First-principles data

Q: What does HSE06 give for ZnInAlSe4 (space group I-4)?
A: The calculated Eg^dir is 2.35 eV.